DFT results

| Crystal | Space group | System | Functional | Remark | Result |
|---|---|---|---|---|---|
| clean W(110) surface | - | band of the C-C stretch of CH bonded to two C and W (mixed with the bend of CH bonded to two C and W; the higher in wavenumber of 2 such; 2 modes per cell) at the reacting site after the step RuCp2 → Ru(C5H5)* + C5H5*, cell area 1.1 nm² | r2SCAN+rVV10 | such values missed their lab check in r2SCAN+rVV10; the product may have lower forms | harmonic wave number of the lowest-energy mode in the band 1215 cm⁻¹; harmonic vibrational frequency of the band's highest mode 1226 cm⁻¹ |
| transition state for conversion of WF₆ and PH₃ into W(PH₂)F₅ and HF by homogeneous vapor-phase protonolysis | - | S = 0 pathway | ωB97X-D3(BJ) | - | d(H–F) of the forming bond 1.18 Å; Mayer bond order of the forming H-F bond 0.41 |
| iridium oxide | P4₂/mnm, tetragonal | P interstitial migration, parallel to [001], where diffusion is fastest, PH₃ and H₂ partial pressures of 1 bar each, dilute-solution approximation, ignoring compound formation | RPBE + harmonic transition-state theory on rescaled r2SCAN geometries and vibrations | not checked against measurements; one saddle of the network is mostly a move of host atoms, with an assumed prefactor; reaching this path from the most stable site may cost more | log10 permeability in atoms/(m·s) at 100 °C -33.1; log10 permeability in atoms/(m·s) at 400 °C -8.2; log10 permeability in atoms/(m·s) at 800 °C 3.4 |
| diamond(100)-(2×1), with one H on each dimer atom, after adsorbing 1.0 O per nm² | - | removal of one surface atom as CO(g), 1.01 nm² surface cell | rev-vdW-DF2//r2SCAN+rVV10 | not checked against measurements; a rebuilt layer, which a real surface needn't reach; an upper bound | minimum removal energy over the sites sampled, any ligands coming from the surface 4.39 eV |
| Pca2₁ Hf₀.₂₅Zr₀.₇₅O₂ with 12.5% Sc on cation sites, compensated by vacancies on 3.12% of O sites | - | unstressed, one Zr₂₁Hf₇Sc₄O₆₂ SQS, uniform polarization inversion, polar → tetragonal → reversed polar | r2SCAN+rVV10 | not checked against measurements | ΔE between final and initial polarization states, E_final − E_initial, with dopants kept on their original sites 5.2 meV per formula unit; half of the polarisation reversal 2P_s along the c-axis 41.1 μC/cm2 |
| the first intermediate in the aqueous cleavage of the Si-Ge bond of Si(GeH3)(OH)2-GeH3 (a cluster model of SiGe) by F⁻ | - | no further explicit waters, etchant at 1 mol/L, associative path; at this point: adduct | B3LYP-D4/C-PCM | - | Si-Ge bond distance (bond to the leaving group) 2.424 Å; Si–F distance to the incoming group 1.771 Å; bond angle between the newly attached and departing groups 86 ° |
| interstitial Ag in amorphous Si₄O₅N₂ | - | charge state +1, averaged over cells | r2SCAN meta-GGA | a learned potential made the glass | Bader charge of Ag at the migration saddle point 0.78 e; total magnetic moment at the transition state of migration 0.0 μ_B; distance from Ag to its nearest atom at the transition state of migration 2.39 Å; strain energy of the glass at the transition state of migration 0.31 eV |
| Zn₂SiO₄ glass | - | reaction Zn-O + H2 → Zn-H + H-O of one molecule with one Zn-O bond, for one 3.36 Å bond chosen for a low-energy transition state, attacked Zn bonded to 3 O, leaving O bonded to 1 Si and 2 Zn at 65°, 113° and 139° to that bond | PBE0-D3(BJ) on r2SCAN+rVV10 geometries | a learned potential made the glass; reducing the cations instead may be far more favourable; the attacked bond doesn't fully break | calculated Γ–Γ gap of the periodic cell in the product configuration 4.87 eV |
| amorphous In-Ga oxide (In:Ga = 3:1) | - | O atom (of a hydroxyl; neighbours In at 2.19 Å (which has 6 O), In at 2.24 Å (6 O), In at 2.48 Å (6 O); H at 0.979 Å; 0.98 Å from the defect) at interstitial H (charge +1; as a hydroxyl; nearest metals In at 2.5 Å, In at 2.7 Å, In at 2.9 Å, In at 3.0 Å and In at 3.1 Å) | r2SCAN with a full core hole | such values missed their lab check; a learned potential made the glass | O K-edge NEXAFS onset shift referenced to the same atom without the defect 2.22 eV; O K-edge XAS centroid shift vs. the same atom in the defect-free structure 0.76 eV |
| 4H-silicon carbide | - | P at the Si position next to Ti at the Si position, 4H structure, charge state +1, at the silicon site coordinated by 4 carbon atoms at 1.88 to 1.89 Å | r2SCAN meta-GGA | such values missed their lab check | C 1s EB(defective) − EB(pristine) in the initial-state picture for an atom 1.1 Å from the defect centre 0.73 eV; average change in carbon 1s binding energy from its perfect-crystal value for 2 atoms 2.4 Å from the defect center (initial-state approximation) 1.21 eV; average change in carbon 1s binding energy from its perfect-crystal value for 2 atoms 2.5 Å from the defect center (initial-state approximation) 0.09 eV; average change in silicon 2p binding energy from its perfect-crystal value for 4 atoms 2.7 Å from the defect center (initial-state approximation) 0.49 eV; C 1s EB(defective) − EB(pristine) in the initial-state picture for an atom 3.2 Å from the defect centre 1.11 eV; C 1s binding energy shift from the defect-free crystal in the initial-state approximation, for one atom 3.4 Å from the defect centre (lower value of 2 site types at this distance) 0.00 eV |
| near-interface C dangling bond with three Si back-bonds at SiO₂ on both polar faces of 4H-SiC, in model 2 | - | 0.8 Å into the 4H-SiC from interface 2, the C face, (000-1), of 4H-SiC against SiO2, total charge 0, reaction: C• + H2 → C-H + H | r2SCAN meta-GGA | one path at one site in one model; the start is hardly a minimum; the same calculation in HSE06 missed its lab check | IS energy referenced to the separated reactants, neutral dangling bond and gas-phase H₂ 0.88 eV |
| amorphous indium zinc oxide with an atomic In:Zn ratio of 1:2 | - | H atom (neighbours Zn at 1.71 Å (which has 3 O), In at 2.04 Å (4 O), In at 2.13 Å (5 O); nearest O at 2.66 and 2.67 Å) at an O vacancy holding one H (charge -1; as H on metal; the missing O was bonded to 3 In and 2 Zn; nearest metals In at 1.8 Å, Zn at 2.1 Å, In at 2.3 Å, In at 2.8 Å and Zn at 2.9 Å) | HSE06 on r2SCAN geometries | such values missed their lab check, which had only other elements; a learned potential made the glass; it may ionize in a larger cell; metals trap two of the electrons, and in HSE06 such forms are almost never as stable as charge +1; the sign means little, as η is near 1 | ²H QCC (C_Q) 0.043 MHz; quadrupolar asymmetry parameter ηQ 0.90 |
| IrSi | Pnma | dissolved Na, rich limits set by the pure elements or spontaneous vacancies, ignoring other compounds | optB86b-vdW on r2SCAN geometries | the same calculation in r2SCAN missed its lab check; may not be converged with the cell's size; this route is in doubt | Ir-rich equilibrium activation enthalpy of diffusion via V_Si, with its most stable site as the zero of energy 3.07 eV; activation energy for Si-vacancy-mediated diffusion at equilibrium under Si-rich conditions, referenced to the most stable site 6.96 eV |
| CH₃CH₂OH(ads) → CH₂CH₂OH(ads) + H(ads) on Mo(110) at a C₆H₆ precoverage of 1.7 nm⁻² | - | surface cell area 1.75 nm² | harmonic transition-state theory on r2SCAN+rVV10//rev-vdW-DF2 | the same calculation in rev-vdW-DF2 missed its lab check on clean surfaces' barriers | log10 kf(200 °C) in s⁻¹ 6.2; log10 kf(300 °C) in s⁻¹ 7.2; log10 kf(400 °C) in s⁻¹ 8.0; 300 °C reverse rate constant per site at unit coverages, log10(k/s⁻¹) 1.6 |
| non-crystalline In–Ga–Zn oxide with [In]:[Ga]:[Zn] = 3:2:1 | - | Zn atom (bonded to 3 O; to 4 O without the defect; 2.70 Å from the defect) at an O vacancy holding one H (charge -1; as H on metal; the missing O was bonded to 1 In, 1 Ga and 2 Zn; nearest metals Ga at 1.8 Å, Zn at 2.1 Å, In at 2.4 Å, Zn at 2.7 Å and Ga at 3.2 Å) | r2SCAN meta-GGA | such values missed their lab check; a learned potential made the glass; it may ionize in a larger cell; metals trap two of the electrons, and in HSE06 such forms are almost never as stable as charge +1 | ⁶⁷Zn C_Q 54.3 MHz; quadrupolar asymmetry parameter ηQ 0.46 |
| monoclinic zirconia | - | Hf at the Zr position next to an O vacancy defect, charge state 0, at the O site coordinated by 4 Zr at 2.15–2.27 Å | r2SCAN meta-GGA | the vacancy's electrons may be shared out unevenly | q_Bader(Zr) for one atom 3.1 Å from the defect center 2.39 e; average partial charge from Bader analysis of 2 oxygen atoms 3.2 Å away from the defect center -1.30 e; average partial charge from Bader analysis of 2 oxygen atoms 3.4 Å away from the defect center -1.38 e; q_Bader(Zr) for one atom 3.4 Å from the defect center 2.66 e; q_Bader(O) for one atom 4.2 Å from the defect center -1.30 e |
| cubic aluminum arsenide | - | Te at the As position next to an interstitial H atom, charge 0, C3v symmetry, local vibrational mode: the highest of 2, mainly a stretch of Al-H | HSE06 at r2SCAN's lattice | - | vibrational wavenumber in the harmonic approximation using a cell with 64 sites and a single k point 1536 cm⁻¹ |
| 2H-molybdenum disulfide | - | C at the S position next to C at the S position, 2H polytype, at the measured lattice, charge 0, D3h symmetry, local vibrational mode: the 3rd highest of 5, shared by the defect's C and C, 2-fold degenerate | DFT (PBEsol) | - | ω_harm 619 cm⁻¹ |
| amorphous In-Ga-Zn oxide (In:Ga:Zn = 3:1:2) | - | H on metal at interstitial H (charge -1) | r2SCAN meta-GGA | such values missed their lab check, which had only other elements; a learned potential made the glass; some sites aren't minima in HSE06; some sites include a lasting rearrangement of the glass; most sites probably have a lower form | mean abs(C_Q) of ²H over 10 sites coordinated by 1 In and 1 Zn 0.051 MHz; mean abs(C_Q) of ²H over 3 sites coordinated by 2 Zn 0.064 MHz |
| TaC | Fm-3m | in tension along [110], other stresses relaxed | r2SCAN meta-GGA | - | lowest phonon frequency at 7.5% tensile strain (small-supercell wavevectors, translational modes excluded, negative if imaginary) 0.34 THz |
| SiF₃CH₃* → SiF₂CH₃* + F* on the Si/Ti-terminated C54-TiSi₂(131) surface (lattice parameters a < b < c) | - | - | harmonic transition-state theory on optB88-vdW//rev-vdW-DF2 | the same calculation in rev-vdW-DF2 missed its lab check on barriers; DFT didn't follow the whole path | log10 kf(200 °C) in s⁻¹ 9.0; log10 kf(300 °C) in s⁻¹ 9.6; log10 kf(400 °C) in s⁻¹ 10.0; 300 °C reverse rate constant per site at unit coverages, log10(k/s⁻¹) 1.3; log10 of the probability of reaction per surface impingement from the gas at 300 °C -0.1 |
| isolated Nb adatom on Cu(110) | - | - | transition-state theory on PBEsol with r2SCAN+rVV10's prefactor | the same calculation in r2SCAN+rVV10 missed its lab check on barriers; the adatom is metastable, as it's lower once it enters or rearranges the surface; functionals disagree on its spin; only a scale, as the barrier is under 3 kT | per-path rate constant for hopping in the lowest-barrier direction at 250 °C 1.1e+11 s⁻¹; per-path rate constant for hopping in the lowest-barrier direction at 400 °C 2.1e+11 s⁻¹ |
| the reaction Co(CH3N(CH2)CH2CH2N(CH3)CH3)* → Co* + CH3N(CH2)CH2CH2N(CH3)CH3* on Co/Si-terminated CoSi2(110) | - | - | rev-vdW-DF2 | this method puts whole depositions too far uphill | reaction energy relative to isolated adsorbed species, without coadsorbate interactions -0.55 eV |
| wurtzite AlN with Hf on 6.25% of the cation sites and compensating vacancies on 2.08% of the cation sites | - | (0001) film at +1% biaxial strain, one quasi-random Al44Hf3N48 cell, lowest unconstrained path found for polarization reversal in 48 formula units | r2SCAN+rVV10 | not checked against measurements | activation barrier for ferroelectric switching 77.1 meV per formula unit |